DFT results

1. tetragonal Nb₆Zr₃Mg (P4/mmm): r2SCAN V/N 20.0 Å³/atom
2. tetragonal BeCN₂ (I4̄2d): r2SCAN bulk modulus K 113 GPa